DFT results

| Crystal | Symmetry | Case | Functional | Remark | Result |
|---|---|---|---|---|---|
| monoclinic ZrO2 | P2_1/c | Ta_Zr-Ca_Zr complex, lowest formation energy configuration for each q | DD-r²SCAN | not checked against measurements | lowest eigenvalue of the elastic dipole tensor in charge state -1, with the Fermi level at the VBM (positive for lattice expansion) 2.0 eV; middle principal elastic dipole moment at charge -1, Fermi level at VBM (sign convention: positive expands the crystal) 3.1 eV; largest principal value of the elastic dipole tensor in charge state -1 with the Fermi level at the VBM (positive for lattice expansion) 8.4 eV |
| theta-Al2O3 | C2/m | point defect K_i, most stable configuration on the diffusion path | PBEsol | not checked against measurements | lowest eigenvalue of the elastic dipole tensor in charge state +1, with the Fermi level at the VBM (positive for lattice expansion) 11.8 eV; middle principal elastic dipole moment at charge +1, Fermi level at VBM (sign convention: positive expands the crystal) 19.1 eV; largest principal value of the elastic dipole tensor in charge state +1 with the Fermi level at the VBM (positive for lattice expansion) 37.1 eV |